crystal & symmetry & system & functional & remark & result \\
\hline
single interstitial Zn atom in a-MgAl$_2$O$_4$ & - & E$_F$ = (E$_{VBM}$ + E$_{CBM}$)/2 & DD-PBE0 on r2SCAN geometries & not checked against measurements; a learned potential made the glass & minimum-energy charge state q 2 e \\
gas-phase dissociation Nb(NtBu)(NEt2)2⁺ (rearranged) → Nb(NtBu)(NEt2) + NEt2⁺ (rearranged) & - & - & ωB97M-V//ωB97X-D3(BJ) & not checked against measurements; a ground state's spin is unsure & dissociation energy D_0 3.46 eV \\
CH$_2$C adsorbate on the silicon-terminated (112) face of tetragonal-phase WSi$_2$ & - & - & rev-vdW-DF2 & the surface itself rearranges & q$_{Bader}$(ads) -1.63 e; ΔΦ upon adsorption (1 adsorbate per 1.24 nm²) -0.25 eV; highest harmonic vibrational frequency of the adsorbate 3062 cm^-1 \\
Fe–Cd pair (neutral atoms, isolated) & - & lowest electronic state found, interaction energy divided by the bare nuclear Coulomb repulsion & scalar-relativistic r2SCAN & not checked against measurements & Coulomb screening function at an internuclear distance of 2.2 Å 2.84e-05; Coulomb screening function at an internuclear distance of 2.4 Å -2.67e-05; Coulomb screening function at an internuclear distance of 2.6 Å -4.7e-05 \\
H at an interstitial site in amorphous In-Zn oxide (In:Zn = 2:1 at. ratio) & - & number of atoms: 168, sample index: 5 & HSE06 + transition-state theory with r2SCAN prefactors & a learned potential made the glass; the activation energy is too high, to judge by measurements & log₁₀ D$_q$ (cm² s⁻¹), q = +1, at 100 °C -19.4; log₁₀ D$_q$ (cm² s⁻¹), q = +1, at 200 °C -15.5; log₁₀ D$_q$ (cm² s⁻¹), q = +1, at 300 °C -13.0; log₁₀ D$_q$ (cm² s⁻¹), q = +1, at 400 °C -11.2 \\
2-atom copper cluster adsorbed on the (2×1)-reconstructed Si(100) surface passivated by one OH and one H per dimer, with all OH aligned on one side of the row & - & lowest total energy among the structures sampled, no cluster-surface reaction & rev-vdW-DF2 & the same calculation in r2SCAN+rVV10 missed its lab check; an atom lies within the surface; includes the cost of raising sunken adatoms to the surface & energy gain per atom on clustering of isolated adatoms (positive if clustering is favorable) 0.39 eV; E_(N−1) + E$_1$ − E$_N$ (adsorbed clusters and isolated adatom) 0.78 eV \\
AlMe2Cl adsorbed on Mo(110), with half a layer of O in threefold hollows (2×1) & - & coverage 0.89 × 10¹⁴ cm⁻², molecular state & r2SCAN+rVV10 & not checked against measurements; at best metastable, as a reacted form is lower in r2SCAN+rVV10 & ΔE$_{ads}$ relative to ½ [Al(CH3)2Cl]2(g) -1.41 eV \\
Σ85 (760)[001] symmetric tilt grain boundary in fcc Al & - & - & DFT-PBEsol & not checked against measurements; may depend on the cell's size & separation energy 2.06 J/m^2 \\
amorphous InGaZnO4 & - & In atom (bonded to 6 O at 2.08 to 2.44 Å), defect-free, quenched sample 6 & r2SCAN with semicore states & such values missed their lab check, which had only other elements; a learned potential made the glass & ¹¹⁵In NMR quadrupolar coupling parameter C_Q 192 MHz \\
4H-carborundum & P6$_3$mc, no. 186 & $\mathrm{Fe_{Si}}$ defect, 4H phase, 1×10²⁰ defects/cm³ on Si h sites, -1 charge state, spin moment 5 μ$_B$ each, excluding scattering by free carriers, isotropic average & PBEsol (partly with r2SCAN force constants) + T-matrix and Boltzmann transport & the same calculation in r2SCAN missed its lab check on dopants that give free carriers; the defect's scattering is probably a little low; leaves out scattering by the defect's spin or reorientation & reduction in lattice thermal conductivity at 300 K 49 %; defect contribution to the thermal resistivity at 300 K 2.3 m K/kW \\
initially bare (100)-oriented MgO after a surface uptake of 17.0 × 10¹⁴ HF/cm² & - & 1.41 nm² surface cell & r2SCAN+rVV10 & a rebuilt layer, which a real surface needn't reach & valence band edge of the top half of the slab, referenced to the vacuum level -7.76 eV; E$_{LUMO}$ − E$_{vac}$ for the upper half of the slab -2.23 eV \\
freestanding HfO$_2$ membrane with (011) faces and 8 cation layers, derived from the polar oIII polymorph (Pca2_1) & - & top and bottom surfaces each losing 1 O per 37 Å² cell and gaining 2 F per O lost, polar direction c & r2SCAN+rVV10 & not checked against measurements; it may have no barrier to the lower form; only metastable & layer-averaged bond length for cation layer 1 (layer 1 at the positive polar face) 2.068 angstrom; layer-averaged bond length for cation layer 2 (layer 1 at the positive polar face) 2.130 angstrom; layer-averaged bond length for cation layer 3 (layer 1 at the positive polar face) 2.111 angstrom; layer-averaged bond length for cation layer 4 (layer 1 at the positive polar face) 2.116 angstrom; layer-averaged bond length for cation layer 5 (layer 1 at the positive polar face) 2.114 angstrom; layer-averaged bond length for cation layer 6 (layer 1 at the positive polar face) 2.112 angstrom \\
non-crystalline AlN & - & reaction Al-N + NH3 → Al-NH2 + H-N of one molecule with one Al-N bond, at one 1.84 Å bond picked as typical, with the attacked Al bonded to 4 N, and the leaving N to 4 Al at angles of 85°, 126° and 129° to the bond, with the molecule beside it, before it reacts & r2SCAN+rVV10 & a learned potential made the glass; other bonds change too & atoms-in-molecules (AIM) charge on the Al undergoing attack 2.44 e; partial charge (Bader) on the leaving N -2.38 e; Bader charge on the N atom of the molecule -1.40 e; Bader charge of the transferred hydrogen 0.40 e \\
zincblende gallium monophosphide & - & $\mathrm{Sb_{Ga}}$ defect, in the q = +2 charge state & DFT-r2SCAN & - & antimony–phosphorus distance for the 4 closest phosphorus neighbors 2.50 angstrom; k$_{stretch}$(Sb–P) for the 4 nearest P atoms 7.1 eV/Å² \\
gaseous SO2F2 & - & name: sulfuryl fluoride & ωB97X-D3(BJ) & - & zero point energy (ZPE) 0.435 eV; lowest harmonic vibrational frequency 383 cm^-1; highest harmonic vibrational frequency 1536 cm^-1 \\
dipolar dissociation (DD) channel e⁻ + Mo(O)H → H⁻ + [MoO]⁺ + e⁻ (gas phase) & - & - & PBE0-D3(BJ)//ωB97X-D3(BJ) & not checked against measurements; a ground state's spin is unsure & thermodynamic threshold (T = 0 K) 9.88 eV \\
the gas-phase reaction Si(CH3)3(OC(CF3)(CHC(CF3)(O))) → Si(CH2)(CH3)(OC(CF3)(CHC(CF3)(O))) + CH4 & - & - & PBE0-D3(BJ) & - & magnitude of the imaginary vibrational wavenumber at the saddle point 1365 cm^-1; TS C···H distance (bond cleavage) 1.549 angstrom; TS Si···C distance (bond cleavage) 2.248 angstrom; d$_{TS}$(C-H), forming bond 1.353 angstrom \\
the gas-phase reaction GeCl3(NHEt) → GeHCl3 + HN=CHMe & - & - & PBE0-D3(BJ) & not checked against measurements & enthalpy of activation, ΔH‡, at T = 298 K for one step 272.5 kJ/mol; activation entropy ΔS‡ at T = 298 K and p = 1 bar for a single step -7 J/(mol K) \\
In$_2$O$_3$:Tl (Ia-3, [Tl] = 9.5×10²⁰ cm⁻³, 3.12% of In sites) & - & r2SCAN cell dimensions of the dopant-free crystal, periodic neutral dopants on 6-coordinate sites with O ligands, local point group 2, spin-orbit effects excluded & DFT-r2SCAN & not checked against measurements; another form is close in energy, and other methods may prefer it & conduction band velocity normalized to the undoped band's at the level one electron per dopant would reach (corrected for the dopant array's band folding) 0.99; Bloch spectral weight of the unfolded CB where E$_F$ would lie if each dopant donated one electron 95 %; site-projected CB weight on Tl (at the filling level for 1 electron/dopant) 5.8 %; projection of the pristine host conduction band onto the atom the dopant replaces, at the Fermi energy assuming one electron per dopant 1.7 % \\
sandwich of non-crystalline SiO$_2$ between TiN(001) slabs (oxygen content raised by 1.7 atoms per nm²) & - & Ti atom (bonded to 6 N at 2.10 to 2.14 Å; 4.2 Å into the electrode from the electrode's outer plane) in a stack & LAK ΔSCF on r2SCAN geometries & atoms' shifts narrowly missed their lab check; one small model of the interface & Ti 2p3/2 BE (vs. E$_F$, calibrated to one measured line) 454.96 eV; ΔE$_B$(Ti 2p) relative to the mean line inside the electrode -0.01 eV \\
gas-phase reaction La(OEt)3 + NH3 → La(NH2)(OEt)2 + EtOH & - & - & ωB97M-V//PBE0-D3(BJ) & not checked against measurements & reaction enthalpy at 298 K 86.4 kJ/mol; G(products) − G(reactants) at 298 K and 1 bar 79 kJ/mol; G(products) − G(reactants) at 500 K and 1 bar 71 kJ/mol; G(products) − G(reactants) at 700 K and 1 bar 63 kJ/mol \\
monoclinic (P21/c) Hf0.5Zr0.5O2 with Ca on 3.12% of the cation sites and compensating vacancies on 1.56% of the O sites & - & clamped to the polar phase's (001) plane at +2% biaxial strain, in its own lowest orientation, one quasi-random Zr16Hf15CaO63 cell & r2SCAN+rVV10 & - & density ρ 7.693 g/cm3; effective polar phonon frequency 346 cm^-1 \\
non-crystalline SiO$_2$ with 4.1 surface OH groups per square nanometer & - & reaction O-H* + HfCl4 → O-HfCl3* + HCl at a full inhibitor layer of (dimethylamino)trimethylsilane (bound by SiMe3(NMe2) + H* → SiC3H9* + C2H7N; 2.8 per nm²), less one molecule per cell,, in-plane cell area 1.45 nm², pressure of the gas 10 Pa & transition-state theory on ωB97M-V//r2SCAN+rVV10 & not checked against measurements; one patch of a glass that a learned potential made; the slab has a lower form; with estimated vibrations & Arrhenius E$_a$ of the reaction from the adsorbed state at 250 °C 0.81 eV; log10[k(250 °C)/s⁻¹] for the adsorbed precursor state reacting 5.3; log10 of the backward rate constant (s⁻¹) at 250 °C 10.0; k$_B$ T² d ln k$_{des}$/dT for the gaseous product at 250 °C 0.37 eV; log10(k$_{des}$/s⁻¹) of the gaseous product at 250 °C 12.1; decadic logarithm of the reaction probability per incident molecule at 250 °C -1.9 \\
amorphous Si$_3$N$_4$ with 4.3×10¹⁴ cm⁻² NH$_2$ and 4.3×10¹⁴ cm⁻² NH & - & triethylaluminium adsorbed, in-plane cell area 1.16 nm², pressure of the gas 10 Pa & transition-state theory on ωB97M-V//r2SCAN+rVV10 & not checked against measurements; one patch of a glass that a learned potential made; the slab has a lower form & common logarithm of the fraction of sites occupied by the intact molecule at equilibrium at 250 °C, disregarding reactions 0.0 \\
gas-phase reaction SeH2 → Se + H2 & - & - & r2SCAN-D4//PBE0-D3(BJ) & not checked against measurements & reaction enthalpy at 298 K 213.1 kJ/mol \\
ligand exchange [Ti(OH)$_4$(H$_2$O)$_2$] + NH$_2$OH → [Ti(NH$_2$O)(OH)$_3$(H$_2$O)] + 2 H$_2$O in water & - & ligand, in any protonation state: hydroxylamine & LC-ωPBE-D3(BJ)/SMD//B3LYP-D4 with no outer waters & not checked against measurements, and ωB97M-V/SMD's mean absolute error on binding constants is 8.1 log units & decadic logarithm of K$_{eq}$ at 25 °C 9.1 \\
wurtzite gallium mononitride & - & $\mathrm{Ge_{N}}$ defect, N↑ − N↓ equivalent to 0 μB at q = +5 and 1 μB at q = +4, higher-lying local minimum at q = +5 & DFT-HSE06 & it has rearranged away from the named sites; the same atoms are lower as another defect; one charge is never the lowest (negative U); an unsure charge correction; one charge would lose its carrier to a band & (+5/+4) defect level above the top of the valence band -0.02 eV; (+5/+4) defect level below the bottom of the conduction band 3.23 eV \\
the aqueous cleavage of the Nb-O bond of NbO(OH)2-ONbO(OH)2 (a cluster model of Nb2O5) by water & - & 3 further explicit waters, in pure water, hydrolysis & ωB97M-V/SMD//B3LYP-D4 & this method missed its lab check; the metal has fewer neighbors than in many solids, so may react far more easily than its film; the metal may hold too few waters; ωB97M-V's barriers on metals are below measured ones; forms with a further bridge, which can be much lower, were left out & Gibbs energy of activation at 25 °C taken as the largest increase from the reactants or any preceding minimum 52.9 kJ/mol; common logarithm of the transition-state theory (TST) rate per bond per second in pure water at 25 °C 3.5 \\
reaction RhCp(CO)2* + H* → Rh(CO)2* + CpH* on Rh(111) precovered with 5.1 H per nm² & - & surface cell area 1.57 nm² & optB88-vdW//rev-vdW-DF2 & the same calculation in rev-vdW-DF2 missed its lab check on clean surfaces' barriers; the clean surface's value is doubtful; only an estimate, as no saddle converged; the clean surface's cell may differ in width & ΔE$_a$,app (covered − clean), with gas-phase reference states 1.56 eV \\
bulk ZnO (P63mc) in which indium occupies 2.78% of the zinc positions (impurity density 1.2×10²¹ cm⁻³) & - & periodic neutral impurities, r2SCAN lattice of the undoped host & DFT-r2SCAN & the same calculation in HSE06 missed its lab check & SOC-induced change in the optical effective mass (undoped host, rigid-band approximation, same electron concentration) 0.0 % \\
amorphous phase of In-Ga-Zn-O with 2:1:2 cation stoichiometry & - & Ga atom (neighbours O at 1.88, 1.88 and 1.90 Å; H at 1.57 Å; nearest metal In at 2.98 Å; 1.57 Å from the defect) at an O vacancy holding one H (charge +1; as H on metal; the missing O was bonded to 3 In and 1 Ga; nearest metals Ga at 1.8 Å, In at 2.4 Å, In at 2.5 Å, In at 2.5 Å and Ga at 3.6 Å) & LAK on r2SCAN geometries & such values missed their lab check; a learned potential made the glass & ⁷¹Ga quadrupolar coupling constant C_Q -17.1 MHz; asymmetry parameter η of the electric field gradient tensor 0.48 \\
copper dialuminide & I4/mcm, no. 140 & Al randomly substituted for Cu, Cu-site fraction 36%, overall site fraction 11.9/100, no phonons, direction-averaged & LDA + Kubo-Greenwood on PBEsol geometries & not checked against measurements; the extrapolation to zero broadening is over 20% unsure & residual resistivity ρ$_0$ 9.6 μΩ·cm; specific residual resistivity of the defects ρ$_0$/c 0.81 μΩ cm per % of sites \\